Calculated properties

the Zr-Au-Ag compound Zr2AuAg [I4/mmm] was studied in r²SCAN, where its length of lattice vector a equals 4.303 Å, its c-axis lattice parameter equals 8.424 Å, its theoretical density equals 10.38 g/cc, its mean nearest-neighbour (NN) spacing equals 3.010 Å and its minimum interatomic distance equals 3.010 Å.
the lanthanum cobalt nickel arsenide LaCoNiAs2 [Cmme] was studied in r²SCAN, where its length of lattice vector a equals 5.967 Å, its unit cell dimension b equals 5.976 Å and its c-axis lattice parameter equals 9.399 Å.
a Rb4OBr2(001) slab [I4/mmm] (slab thickness = 8.5 Å) was studied in LAK (remark: doubtful: it includes the strain energy of another functional's geometry), where its surface energy σ equals 0.12 J m⁻².
Within vdW-DF2, a sheet of YbOBr [P4/nmm] (3 layers) is found to have a cleaving energy of 0.24 J m⁻².
Within GGA-PBEsol, the (101) surface plane of Sr-Au-Sn compound Sr3Au2Sn [P4/mmm] (slab thickness = 14.4 Å) is found to have a WF of 3.18 eV.
Within LDA, S_N (next to 1 Al, 1 Ge and 2 Mg) in MgAl2GeN4 [Pm] (site fraction 1/16) (remark: doubtful: it includes the strain energy of another functional's geometry) is found to have a substitution energy of 3.18 eV.
Within GGA-PBEsol, LiSbF6 [R-3] is found to have a calculated widest gap in the density of states around E_F of 5.004 eV and a calculated HOMO-LUMO gap of 5.004 eV.
TaNb5Al7 [R3m] was studied in SevenNet-l3i5 (machine-learned potential), where its K_0 equals 158 GPa.
Tl substituting for In (site 2 of 2) in Mg12RhIn3 [P4/mmm] (1 in 6) was studied in optB88-vdW, where its N(E) within ~0.4 eV of E_F equals 0.437 states/eV per atom.
Nb2WTiC4 [R3m] was studied in r²SCAN+SOC, where its N(E) within ~0.4 eV of E_F equals 0.343 states/eV per atom.
An ultrathin sheet of Pt3TeS4Se was studied in LDA (remark: doubtful), where its electron affinity (EA) equals 4.26 eV.
a SrRu2SiP(100) slab [I4mm] (slab thickness = 4.1 Å) was studied in GGA-PBEsol, where its surface energy σ equals 1.92 J m⁻².
Within SevenNet-l3i5 (machine-learned potential), Fe_Rh in Hf-Ru-Rh compound Hf2RuRh [Fm-3m] (site fraction 1/8) is found to have a substitution energy of 0.78 eV.
Within r²SCAN+rVV10, Se_Te^× (site 3 of 6) in Mo4SSeTe6 [Cm] (vs. pure elements, 24 atoms/cell) is found to have an E_f of -0.65 eV.
Within GGA-PBEsol, hafnium zirconate [I41md] is found to have a formation energy of -3.51 eV per atom.
Within HSE, MnPtSeS3 [Pm] (remark: not the ground state) is found to have a calculated band gap E_g of 0.00 eV.
Within CHGNet 0.3.0 (machine-learned potential), Li12Cu3Se2Br13 [P1] (dopants on nearby sites) is found to have a defect–defect interaction energy (negative if attractive) of 0.846 eV.
Pt substituting for Ru (next to 4 Al and 4 Ti) in Ti3Ru4Al [Pmmm] (1 in 16) was studied in r²SCAN, where its substitution energy equals -0.94 eV.
Within HSEsol, a (100) thin film of Ti-Pt-In compound Ti2Pt2In (film thickness ~7 Å, plane indexed on the ordered lattice) is found to have a calculated band gap E_g of 0.00 eV.
the Rh-Sn compound Rh3Sn [Pm-3m] was studied in mTASK, where its N(E) within ~0.4 eV of E_F equals 0.865 states/eV per atom.
HfNi2Si2 [I4/mmm] was studied in r²SCAN, where its N(E) within ~0.4 eV of E_F equals 0.530 states/eV per atom.
V_Sc^× (site 2 of 3) in Sc-Au-Al compound Sc5AuAl4 [P4/mmm] (vs. pure elements, 40 atoms/cell) was studied in r²SCAN, where its E_f equals 1.24 eV.
Within PBEsol+D3, magnesium metasilicate post-perovskite [Cmcm] is found to have a calculated band gap E_g of 4.98 eV. In experiments on MgSiO3 (enstatite, Pbca), the band gap is 8.8 eV (300 K, normal-incidence specular reflectance).
Within HISS, an Ag4SiSe4(010) slab [Cm] (slab thickness = 4.4 Å) is found to have a VBM depth below vacuum of 6.01 eV.